r²SCAN predicts that Ta2NbAsSb2 (space group Amm2) has an average DOS within approximately ±0.2 eV of the Fermi level of 0.186 states/eV per atom. MS2 gives TiW2 (space group Cmmm) an average DOS within approximately ±0.2 eV of the Fermi level of 1.115 states/eV per atom.